Calculated properties

C10H22MnN4O16P4 [P-1, #2], external pressure of 7.5 GPa by HSEsol => calculated band gap 4.46 eV
copper chromium vanadium sulfide (Cu2Cr3VS8) [R-3m, #166] by r²SCAN => volume 17.1 Å³/atom